[GW (G₀W₀@r²SCAN)] (0 1 0) RhAsTe surface (Pca21), thickness t = 12.3 Å: calculated direct band gap = 1.104 eV
[HSE06] (0 0 1) ScAlN2 surface (P4/nmm), thickness t = 8.4 Å: calculated bandgap = 1.91 eV
[HSE06] Hf2NiAl3 (P63/mmc), neutral Al-on-Ni antisite, relative to the pure elements, supercell of 36 atoms (remark: doubtful: it includes the strain energy of another functional's geometry): defect formation enthalpy ΔHf = 0.29 eV
[HSE06] NaFeAlH6 (P312), neutral Na vacancy, 72-atom cell: calculated largest spacing between adjacent energy levels near the Fermi level = 2.308 eV, calculated ε(lowest unoccupied) − ε(highest occupied) = 0.137 eV, total magnetic moment per cell = 1 μ_B, max. atomic spin moment ms = 0.197 μ_B
[vdW-DF3-opt2] Hf5ZrN4O6 (Cm), neutral missing N atom (site 1 of 4), relative to the pure elements, supercell of 32 atoms (remark: doubtful: it includes the strain energy of another functional's geometry): defect formation enthalpy ΔHf = 4.85 eV
[r²SCAN] TiTa2V3C3 (P3m1), Fe atom occupying a vanadium lattice site (site 1 of 3), 1-in-12 replacement: substitutional energy = 1.52 eV
[HSE06+D3] ZrS3 (P21/m), freestanding sheet, layer number N = 1: nearest-neighbor distance averaged over all atoms = 2.322 Å, thickness between the outermost atoms = 5.884 Å, lattice parameter a = 3.620 Å, b lattice parameter = 5.131 Å
[PBEsol] RhPtSi (F-43m), neutral missing Si atom, relative to the pure elements, supercell of 48 atoms: defect formation enthalpy ΔHf = 5.02 eV
[EAM (force field)] (1 0 1) CoPt4Ni surface (P4/mmm), thickness t = 10.5 Å: γ_surf = 2.76 J/m²
[PET-MAD-S 1.6 (machine-learned potential)] BaAl2Se4 (Cccm): GH = 18.28 GPa, Young's modulus (Voigt–Reuss–Hill average) = 45.71 GPa, Voigt-Reuss-Hill Poisson ratio ν_VRH = 0.250, speed of sound (longitudinal, polycrystalline) = 3.650 km/s, transverse elastic wave velocity in the polycrystal = 2.107 km/s, θD from elastic constants = 226.1 K
[r²SCAN] (10-10) La3RhNi2Sn3 surface (P-62m), thickness t = 12.8 Å: γ_surf = 1.14 J/m²
[PBEsol] (0 1 0) Ag3AuS2 surface (Ibam), thickness t = 19.0 Å: electron affinity = 4.21 eV
[PBEsol] Rb2VF2Cl4 (C2/m), (110) surface, 22.4 Å film: γ_surf = 0.07 J/m²
[HSE03] ScZr4N4 (I4/m), In substituting for Sc, 1 in 4: mean density of states in a window of roughly ±0.4 eV centred on EF = 0.341 states/eV per atom
[PBEsol] MgZrRh (P4/nmm), Ag substituting for Mg, 1 in 18: substitutional energy = 0.38 eV
[HSE06] RhSn4 (I41/acd), (001) surface, 17.4 Å film: calculated bandgap = 0.00 eV
[MACE-MPA-0 (machine-learned potential)] Ag2Cu3Al (P2/m) (remark: without LO-TO splitting): highest optical phonon frequency at Γ = 288 cm-1
[HSE06] RbNaSe (P4/nmm): calculated direct band gap = 2.948 eV
[HISS] ScNiC2, (100) film, about 8 Å thick, with Fe for the outermost Ni: net spin moment = 0.25 μB/atom
[PBEsol] (0 1 0) SrMgSn surface (Pnma), thickness t = 4.9 Å: γ_surf = 0.79 J/m²
[r²SCAN] Hf6Zr2CN7 (Pmmm): mean density of states in a window of roughly ±0.4 eV centred on EF = 0.268 states/eV per atom
[LDA] TaNbCr4 (I-4m2): mean density of states in a window of roughly ±0.4 eV centred on EF = 1.131 states/eV per atom
[r²SCAN] Pt6Ni5Zn (Immm) (remark: doubtful): ΔHf = -0.21 eV atom⁻¹
[r²SCAN] Au7CuAl2 (I4/mmm), neutral Cu-on-Al antisite, 30-atom cell, from the pure elements: defect formation enthalpy ΔHf = 1.15 eV